We ran DFT-r2SCAN on an O atom (bonded to 1 In, 1 Ga and 1 Zn; 2.69 Å from the defect) at interstitial H (charge +1; as a hydroxyl; nearest metals Ga at 2.5 Å, Zn at 2.6 Å, Zn at 2.7 Å, In at 2.7 Å and Zn at 3.1 Å) in amorphous InGaZnO4 (remark: not checked against measurements; a learned potential made the glass; without the cell's charged background, about 0.2 eV higher per unit of positive charge; with the core hole its sign may differ) and found that its initial-state oxygen 1s core-electron binding energy minus its mean value in the film without defects is -0.67 eV and its initial-state chemical shift of the O 1s XPS binding energy from the same atom's defect-free value is 0.07 eV.